ThCo₂Sn₂ intermetallic (space group #129) by SevenNet-l3i5 (machine-learned potential) => formation energy from the elements -0.36 eV/atom
hafnium zirconium sulfide (Hf₂ZrS₆) (space group #164), neutral antisite S on the Zr sublattice, 36 atoms per supercell, pure elements as reference by LDA (remark: doubtful: it includes the strain energy of another functional's geometry) => formation enthalpy 6.09 eV
Be₃Ti intermetallic (space group #166), vanadium substitutional on Ti (20-fold site), 11.1% V doping by PBEsol => a-axis lattice constant 4.431 Å, length of lattice vector c 21.00 Å, ⟨d_NN⟩ (dopant site, 20-fold coordination) 2.717 Å, relative variation of the volume per atom -1.058 %
bismuth oxyselenide (space group #139) by PBEsol => theoretical max. energy gap near E_F 0.445 eV, theoretical electronic gap between occupied and empty levels 0.445 eV
Sb4Se3Te3 (space group Cm), sheet, 2 layers by PBE+D3(BJ) => theoretical band gap 0.30 eV; vs measured: bulk Sb2Se1.5Te1.5 (alloy): optical gap 0.09 eV (optical properties)
Hf3Ti3C2N4 (space group Cm), neutral C vacancy (next to 2 Hf and 4 Ti), 36-atom cell by r2SCAN => DOS within ~0.4 eV of E_F 0.321 states/eV per atom
Al2GaN3 (space group P3m1), Cd substituting for Al (site 1 of 4), 1 in 16 by r2SCAN => ΔE_sub 6.17 eV
hexagonal close-packed technetium(0001) surface, 17.6 Å thick by PBEsol => E_surf 2.57 J/m²